Zr4Ti7MnV4 (space group I4mm, No. 107) by DFT (PBEsol) => ΔE_f 0.04 eV/atom